Computed values

formula	system	theory	remark	result
gas-phase reaction Ti(NMe2)3(Me-amd) → Ti(NMe2)3 + Me-amd	Me-amd: N,N'-dimethylacetamidinato	r2SCAN-D4//PBE0-D3(BJ)	not checked against measurements	bond dissociation enthalpy at 298 K 368.9 kJ mol⁻¹
otherwise H-terminated Si(001)-2×1	band of the antisymmetric Si-H stretch of SiH3 bonded to Ge (4 modes per cell) at the reacting site after the step Si2H6(g) → SiH3* + SiH3* (at neighbouring atoms of two dimers in one row (bare Ge and bare Ge)), lateral cell size 2.4 nm²	PBEsol	the product may have lower forms	intensity-weighted band centre (harmonic) 2146 cm-1
amorphous In-Ga-Zn-O (In:Ga:Zn = 1:3:6)	Zn atom (bonded to 4 O and 1 H; to 5 O without the defect; 2.05 Å from the defect) at an O vacancy holding one H (charge +1; as H on metal; the missing O was bonded to 2 Ga and 2 Zn; nearest metals Ga at 1.8 Å, Ga at 2.3 Å, Zn at 2.3 Å, Zn at 2.5 Å and Zn at 3.2 Å)	LAK on r2SCAN geometries	such values missed their lab check; a learned potential made the glass	⁶⁷Zn NQCC (C_Q) -22.9 MHz
vacancy-compensated Sr-doped Pca2₁ Hf0.5Zr0.5O2, Sr on 6.25% of cation sites and vacancies on 3.12% of O sites	(111) film, in-plane biaxial strain -2%, a single quasi-random Hf15Zr15Sr2O62 configuration	r2SCAN+rVV10	not checked against measurements	ε_r^S (static, mean) 24.1; clamped out-of-plane dielectric constant of the film (static) 26.7; tr(ε_∞)/3 4.77; static dielectric constant along the long a axis at fixed strain 20.2; constant-strain static dielectric constant, b-axis component 22.8; low-frequency dielectric constant along [001], the polar axis, at constant strain 29.4